First-principles data

cubic Ca₆Mg₂N (space group No. 225) was studied in r²SCAN+D4, where its calculated electronic band gap equals 0.00 eV.